antifluorite K<sub>2</sub>Te
functional: HSEsol
formation energy from the elements: -1.1 eV atom⁻¹